DFT results

Formula & System & Functional & Remark & avg. ¹¹⁵In QCC magnitude (C_Q, all sites) [MHz] & Mean absolute value of C_Q (e²qQ/h) for ¹¹⁵In in the 15 InO5 polyhedra [MHz] & Mean absolute value of C_Q (e²qQ/h) for ¹¹⁵In in the 9 InO6 polyhedra [MHz] \\
\hline
amorphous InGaZnO4 (cooled at 270 K/ps) & 24 In atoms, defect-free, quenched sample 8 & DFT (r2SCAN) & such values missed their lab check, which had only other elements; a learned potential made the glass & 200 & 212 & 180 \\